First-principles data

formula & space group & functional & softest optical mode frequency at q = 0 (negative if unstable) [cm⁻¹] \\
\hline
orthorhombic AgScBaS2Se & Cmcm, orthorhombic & PBEsol & 38.49 \\